Simulation summary

MoSi2, step along [001] on the (110) surface, C11b structure, unreconstructed, one layer high, from the vicinal (530) surface with terraces 9.0 Å wide by PBEsol => step relaxation energy per period (unrelaxed minus relaxed) 161 meV, additional missing neighbours per period along the step compared with the terraces (within 3.13 Å) 6, repeat distance along the step 7.82 Å, step height 2.26 Å
cubic TiN (space group Fm-3m), close-packed step with a square microfacet (A-step) on the N termination of the (111) surface, unreconstructed single-layer step, vicinal (223) surface, terrace width 12.0 Å, second most stable edge termination in PBEsol at mid-range chemical potentials, lowest-coordinated atom Ti (CN 3), deficit of 1.3 N atoms per period relative to bulk and terraces by PBEsol => step relaxation energy per period (unrelaxed minus relaxed) -2069 meV, additional missing neighbours per period along the step compared with the terraces (within 2.53 Å) 0.0, repeat distance along the step 2.98 Å, step height 2.43 Å
cubic RuAl (space group Pm-3m), step running parallel to [011] on Al-terminated (100) terraces, one-layer steps separated by 12.6 Å terraces on vicinal (6 -1 1), unreconstructed and stoichiometric, minimum-energy edge termination in PBEsol with chemical potentials halfway between their limits, edge atom with fewest neighbors is Al with 6 by PBEsol => step relaxation energy per period (unrelaxed minus relaxed) -137 meV, additional missing neighbours per period along the step compared with the terraces (within 3.09 Å) 6, repeat distance along the step 4.21 Å, step height 2.98 Å
cubic Cu (space group Fm-3m), [011]-oriented step edge on the (100) face, no reconstruction, monolayer-high, from the (11 -1 1) vicinal surface with 13.9 Å wide terraces by PBEsol => step relaxation energy per period (unrelaxed minus relaxed) 33 meV, additional missing neighbours per period along the step compared with the terraces (within 3.03 Å) 1, repeat distance along the step 2.52 Å, step height 1.78 Å
Rh (space group Fm-3m), B step (close-packed, with a triangular microfacet) on the (111) surface, unreconstructed, one layer high, from the vicinal (775) surface with terraces 14.6 Å wide by PBEsol => step relaxation energy per period (unrelaxed minus relaxed) 86 meV, additional missing neighbours per period along the step compared with the terraces (within 3.20 Å) 2, repeat distance along the step 2.67 Å, step height 2.18 Å
Mo (space group Im-3m), step along [0-11] (that of faces tilted towards (100)) on the (211) surface, unreconstructed, one layer high, from the vicinal (12 5 5) surface with terraces 15.3 Å wide by PBEsol => step relaxation energy per period (unrelaxed minus relaxed) 31 meV, additional missing neighbours per period along the step compared with the terraces (within 3.25 Å) 0.67, repeat distance along the step 4.42 Å, step height 1.28 Å
cubic Ir (space group Fm-3m), densely packed step exposing a triangular microfacet (step B) on the (111) facet, no reconstruction, monolayer-high, from the (775) vicinal surface with 14.9 Å wide terraces by PBEsol => step relaxation energy per period (unrelaxed minus relaxed) 187 meV, additional missing neighbours per period along the step compared with the terraces (within 3.25 Å) 2, repeat distance along the step 2.71 Å, step height 2.21 Å